First-principles data

r2SCAN meta-GGA run on diniobium nitride [P-31m, trigonal], Cu-on-Nb substitution, chemical potentials bounded by the elemental phases or spontaneous vacancy formation, competing compounds not considered (remark: not checked against measurements) finished: solution energy (Nb-rich, Cu from bulk Cu) = 2.63 eV, solution energy (N-rich, Cu from bulk Cu) = 1.05 eV
r2SCAN+rVV10 on r2SCAN geometries run on single K interstitial in a-C:H with 36% H content, q = 0, average of the lowest-energy sites of the cells (remark: not checked against measurements; the glass is a bond-switching model; the glass settled further in some cells; charge or spin leaves the guest in some cells; an electronic state is unsure) finished: solution energy (against bulk K) = -0.13 eV, solution energy (against a free K atom) = -1.05 eV
r2SCAN meta-GGA run on single extra Cu atom in B- and P-containing silicate glass (BPSG) with 3 B and 2 P per 14 Si, charge state +2, E_F at midgap, averaged over the lowest-energy site of each cell (remark: not checked against measurements; the glass is a bond-switching model) finished: solution energy (against bulk Cu) = 3.93 eV, solution energy (against a free Cu atom) = 0.03 eV
r2SCAN on r2SCAN+rVV10 geometries run on a-C:H with 36 at.% H (modeled as C96H54), one Kr atom, lowest-energy site in one cell, centered 2.89 Å from the nearest atom of the pristine glass, shortest contact Kr–H 2.90 Å (remark: not checked against measurements; the glass is a bond-switching model) finished: solution energy (from the free gas, negative if bound) = -0.09 eV
RPBE on r2SCAN geometries run on an extra Ti atom in amorphous MoN, relaxed from the largest voids, mean over sites (remark: not checked against measurements; a learned potential made the glass) finished: solution energy (against bulk Ti) = -1.77 eV
r2SCAN meta-GGA run on Rh [Fm-3m], S trapped at a vacancy, S next to 8 Rh, including the vacancy's formation, S taken from S2 gas (remark: not checked against measurements) finished: solution energy (without zero-point energy) = 0.37 eV, solution energy (with zero-point energy) = 0.38 eV
r2SCAN+rVV10 on r2SCAN geometries run on interstitial Na atom in low-density a-SiO2, charge state +1, E_F at midgap, averaged over the lowest-energy site of each cell (remark: not checked against measurements; the glass is a bond-switching model) finished: solution energy (against bulk Na) = -1.78 eV, solution energy (against a free Na atom) = -2.91 eV
DD-PBE0 on r2SCAN geometries run on additional Cu atom in phosphosilicate glass (PSG) containing one P atom for every eight Si atoms, charge state +2, E_F at midgap, averaged over the lowest-energy site of each cell (remark: not checked against measurements; the glass is a bond-switching model) finished: solution energy (against a free Cu atom) = -0.88 eV
PBE0-D3(BJ) on r2SCAN+rVV10 geometries run on porous organosilicate glass (SiCOH) with two methyl groups to three Si (modelled as Si27C18O45H54), one HCl molecule, at one cell's lowest site, centred 2.9 Å from the nearest atom of the undisturbed glass, closest contact H to O 1.89 Å (remark: not checked against measurements; the glass is a bond-switching model) finished: solution energy (from the free gas, negative if bound) = -0.39 eV
PBE0-D3(BJ) on r2SCAN+rVV10 geometries run on a-SiO2, one He atom, lowest-energy site in one cell, centered 3.07 Å from the nearest atom of the pristine glass, shortest contact He–O 3.07 Å (remark: not checked against measurements; a learned potential made the glass) finished: solution energy (from the free gas, negative if bound) = -0.05 eV
RPBE on r2SCAN geometries run on pentatitanium trisilicide [P63/mcm, hexagonal], Ag-on-Ti substitution, lowest-energy inequivalent site, rich limits bounded by the elemental phases or spontaneous vacancy formation, competing compounds not considered (remark: not checked against measurements) finished: solution energy (Ti-rich, Ag from bulk Ag) = 1.81 eV, solution energy (Si-rich, Ag from bulk Ag) = 0.61 eV
r2SCAN+rVV10 run on hydrogenated amorphous SiC with 42 atomic percent hydrogen (simulated as Si40C44H60), one H2O molecule, at the minimum-energy site of one simulation cell, centre 2.52 Å from the closest atom of the guest-free glass, closest contact H···H = 1.72 Å (remark: not checked against measurements; the glass is a bond-switching model) finished: solution energy (from the free gas, negative if bound) = -0.44 eV, zero-point correction to the solution energy = 0.05 eV
r2SCAN+rVV10 on r2SCAN geometries run on potassium interstitial in amorphous SrTiO3, charge state +1, E_F at midgap, averaged over the lowest-energy site of each cell (remark: not checked against measurements; a learned potential made the glass) finished: solution energy (against bulk K) = -2.03 eV, solution energy (against a free K atom) = -2.95 eV
RPBE on rescaled r2SCAN geometries run on ScAl [Pm-3m], O trapped at a vacancy of Sc, O next to 2 Al and 3 Sc, including the vacancy's formation, O taken from O2 gas, removed Sc referred to the pure element (remark: not checked against measurements; a site further from the vacancy may bind it more) finished: solution energy (without zero-point energy) = -3.02 eV, solution energy (with zero-point energy from r2SCAN) = -2.99 eV
DD-PBE0 on r2SCAN geometries run on an extra Ru atom in amorphous Si3N4, charge +2, Fermi level at mid-gap, mean over cells' lowest sites (remark: not checked against measurements; a learned potential made the glass; the guest binds to a flaw of the glass in some cells) finished: solution energy (against a free Ru atom) = -2.35 eV
DD-PBE0 on r2SCAN geometries run on indium interstitial in amorphous Al2O3, q = 0, average of the lowest-energy sites of the cells (remark: not checked against measurements; a learned potential made the glass) finished: solution energy (against a free In atom) = 0.76 eV